Calculated properties

monoclinic VGaO4 [C2/m]
functional: r2SCAN meta-GGA
r²SCAN fraction of the positive part of CTE(300 K) compensated by modes with γi < 0: 5 %